Computed values

Crystal & Symmetry & Case & Method & Remark & Result \\
\hline
ordered Sn$_{0.375}$Ge$_{0.25}$Si$_{0.375}$ & #156 & at 0.5 GPa & GGA-PBEsol & without LO-TO splitting & highest-frequency Γ mode without LO–TO splitting 366 1/cm \\
Se$_{6}$Sn$_{2}$Ti & #12 & -3.6% uniaxial strain along [010] & optB86b-vdW & - & cell volume per atom 24.7 A^3/atom \\
Hg$_{4}$O$_{2}$STe & #8 & - & MACE-MPA-0 (machine-learned potential) & - & incompressibility 54 GPa \\
BrMgS$_{2}$Sb & #12 & - & GGA-PBEsol & - & incompressibility 40 GPa \\
InLa$_{2}$O$_{6}$Ti & #148 & - & MS-PBEl & - & m$_{e}$* 1.63 m_0 \\
CHfMo & #157 & - & HSE12 & - & DOS within ~0.2 eV of E$_{F}$ 0.345 states/eV per atom \\
BaO$_{6}$PbS & #149 & - & HISS+SOC & - & lowest Γ-point phonon frequency excluding acoustic modes (imaginary reported as negative) 92.97 1/cm \\
LaAgCdSb2 & P3m1 & at 1 GPa & HSE & - & lowest Γ-point phonon frequency excluding acoustic modes (imaginary reported as negative) 46.70 1/cm \\
BrCl$_{5}$KV & #44 & - & PET-MAD-S 1.6 (machine-learned potential) & - & cell volume per atom 29.1 A^3/atom \\
Sn3Si7 & I-4m2 & +1.5% uniaxial strain along [110] & GGA-PBEsol & - & lowest Γ-point phonon frequency excluding acoustic modes (imaginary reported as negative) 31.05 1/cm \\
CaWO4 & I41/a & +1.5% biaxial strain in the (001) plane, other dimensions held & r²SCAN & - & ΔE vs. the undeformed cell 3.719 meV/atom; avg. in-plane stress (+ = tension) 2.915 GPa \\
Mg5S3Se2 & I-4m2 & - & LDA & doubtful & direction-averaged hole mass m$_{h}$ (harmonic mean) 1.143 m_0 \\